compound & symmetry & case & expt. & theory & maximum local spin moment [Bohr magnetons] \\
\hline
monoclinic CrSnO3 & P2_1/m, No. 11 & - & - & r2SCAN meta-GGA & 2.900 \\
orthorhombic MnS & Cmc2_1, No. 36 & uniaxial strain ε = +1.5% along [100] & unstrained MnS (α, Fm-3m): ordered moment 5 μB (for Mn, low temperature, neutron diffraction) & HSE06 hybrid DFT & 4.327 \\
RbK2MnF5 & P4/mbm & - & - & PBE+U & 4.610 \\
tetragonal CrN & I4/mmm, No. 139 & under biaxial strain of +1% in the (001) plane & unstrained CrN (phase not stated): ordered moment 2.36 μB (for Cr, 4.2 K, low-temperature distorted phase, neutron diffraction) & DFT-LDA & 2.078 \\